At the r2SCAN level, monoclinic ordered SrZn$_{1.5}$Cd$_{0.5}$O$_{3}$ (C2, #5) shows an enthalpy of formation of -2.0 eV atom⁻¹. At the r2SCAN level, tetragonal MgGa$_{2}$Ge (P4/mmm, #123) (remark: doubtful: it relaxed to a cell whose proportions differ from the given one's by over 8%) shows an enthalpy of formation of 0.0 eV atom⁻¹.